Task: estimate the r2SCAN+rVV10 result for SrHf4Te8 [C2/m].
Answer: ħω_p 2.68 eV, RMS Fermi velocity 5.00 ×10⁵ m/s, ρ·λ 35.1 ×10⁻¹⁶ Ω m², min. plasma freq. 0.43 eV, largest principal plasma frequency 3.31 eV and ρ0λ along the best axis 23.5 ×10⁻¹⁶ Ω m²

Task: estimate the DFT (r2SCAN) result for Ba2SrSc2O6 [I4/mmm].
Answer: electronic band gap at the r2SCAN level without SOC 3.03 eV

Task: estimate the DFT (r2SCAN) result for dysprosium diselenide [P4/nmm].
Answer: density of states at the Fermi energy 0.13 per eV per atom

Task: estimate the DFT (r2SCAN) result for NaRhSeS [R3m].
Answer: electron DOS effective mass 1.2 m_e, effective DOS Nc (T = 300 K) 3.3e+19 per cm³, CB1–CB2 separation 1.34 eV, hole effective mass 1.6 m_e, density-of-states mass md* for holes 6.4 m_e and valence-band effective DOS at 300 K 4.1e+20 per cm³